First-principles data

According to PBEsol, harmonic, Pm3SnSe2 [Immm] has a mean force constant of Sn by PBEsol of 127 N/m.